formula  symmetry  system  functional  remark  theoretical band gap E_g [eV]
SrHOCl  #186  -  sX-LDA  -  6.00
PuGe2  #191  -  r2SCAN  not the ground state; doubtful: the cell isn't fully relaxed  0.00
HfTiAu2Cu2In2  I-4  -  BLYP  -  0.00
IrPt5Cu4  #123  -  LDA  -  0.00
B5AlN4P2  #146  biaxially strained by +0.5% in the (0001) plane  r2SCAN  -  2.75
stannite Ag2ZnSiSe4  -  -  HSE06  -  1.42
PtNi3Al4  #229  -  HSE06  -  0.00
La2Pd6In  #164  -  HSE06  -  0.00
TiSeO  #144  using the GeSeO cell parameters  HSE06  -  2.07
CsTiSe2  C2/c  -2% biaxial strain in the (100) plane  HSE06  -  1.85
IrPtNi2Al4  #166  -  HISS+SOC  -  0.00
BaYCuNiO5  #99  -  N12-SX  -  0.00
stannite Cu2CdGeTe4  -  uniaxial ε_[001] = +2%, ε_⊥ = 0  B1WC  -  0.58
cubic antiperovskite Ca3SnO  -  biaxially strained by -1.5% in the (110) plane  PBE0  -  0.97
AlBrI2  P-1  at 4 GPa  PBE0  -  4.15
C2H8MgN2O4S2  #14  -  HSEsol  -  5.42